formula, space group, system, theory, remark, result
1T-hafnium disulfide, -, Mo_i center, HSE06, a lower state may be missing; a less sure level; less sure for a partly filled d or f shell; this method missed its lab check, E(3+/2+) - E_VBM 0.83 eV; E_CBM - E(3+/2+) 1.01 eV
InAl7N8, "Cm, No. 8", "Ta_In center, alloy with ordered site occupancies", HSE06, "spin-orbit coupling matters here, and is left out; less sure for a partly filled d or f shell; the host's gap may be too narrow", E(2+/1+) - E_VBM 3.37 eV; E_CBM - E(2+/1+) 1.18 eV; E(1+/0) - E_VBM 4.14 eV; E_CBM - E(1+/0) 0.41 eV
In3AlAs4, "P-43m, No. 215", "Si_Al center, alloy with ordered site occupancies", HSE06 + a hydrogenic model with r²SCAN's band mass, "spin-orbit coupling matters here, and is left out; this method missed its lab check", E(1+/0) - E_VBM 1.04 eV; E_CBM - E(1+/0) 0.00 eV
Se_i (within the layer) in free-standing monolayer WSSe (Janus 2H), -, -, HSE06, the same atoms are lower as another defect; such values missed their lab check, E(2+/1+) - E_VBM -0.03 eV; E_CBM - E(2+/1+) 2.27 eV; charge-state transition energy E(+2/+1) on the absolute vacuum scale -5.85 eV; E(1+/0) - E_VBM 0.36 eV; E_CBM - E(1+/0) 1.88 eV; charge-state transition energy E(+1/0) on the absolute vacuum scale -5.46 eV
Ru atom inserted into amorphous HfAl2O5, -, average of the lowest-energy sites of the cells, r2SCAN, not checked against measurements; a learned potential made the glass, E(4+/3+) - E_VBM 0.57 eV; E(3+/2+) - E_VBM 1.48 eV; E(2+/0) - E_VBM 2.81 eV; E(0/1−) - E_VBM 3.47 eV
magnesium oxide, "Fm-3m, No. 225", C_O center, r²SCAN with HSE06 band edges, an unsure finite-size correction; the host's gap may be too narrow, E(4+/1+) - E_VBM 1.56 eV; E_CBM - E(4+/1+) 4.98 eV
hexagonal cadmium sulfide, -, Al_i center, r²SCAN+rVV10 with HSE06 band edges, a lower state may be missing; the guest may have taken a host atom's site; a charge may not be stable, E(2+/1+) - E_VBM 1.67 eV; E_CBM - E(2+/1+) 0.56 eV
tungsten trioxide, "P2_1/c, No. 14", Cl_i center, DD-RSH-CAM, a lower state may be missing; this method missed its lab check, E(3+/1+) - E_VBM 2.10 eV; E_CBM - E(3+/1+) 1.79 eV; E(1+/1−) - E_VBM 3.04 eV; E_CBM - E(1+/1−) 0.85 eV
t-zirconia, -, Sr_Zr center, DD-RSH-CAM, -, E(0/2−) - E_VBM 2.24 eV; E_CBM - E(0/2−) 4.43 eV
β-silicon carbide, -, "O_C center, ground-state structure at each charge state q", HSE06, one charge would lose its carrier to a band; not checked against measurements, "E(1+/0) - E_VBM 2.32 eV; pressure derivative of the (+1/0) level position above the valence-band maximum 10 meV/GPa; pressure dependence of the (+1/0) level depth below E_C, d(E_C − E_T)/dP -12 meV/GPa"
ferroelectric lithium tantalate, -, Gd_Li center, DD-RSH-CAM, 4f levels left out, E(2+/1+) - E_VBM 6.21 eV; E_CBM - E(2+/1+) 0.41 eV
substrate-free 1L 2H-MoTe2 with one Hf adatom, -, -, r²SCAN+rVV10, the same atoms are lower as another defect; such values missed their lab check, E(1+/0) - E_VBM 0.73 eV; E_CBM - E(1+/0) 0.45 eV; charge-state transition energy E(+1/0) on the absolute vacuum scale -4.35 eV; E(0/1−) - E_VBM 1.35 eV; E_CBM - E(0/1−) -0.18 eV; charge-state transition energy E(0/-1) on the absolute vacuum scale -3.72 eV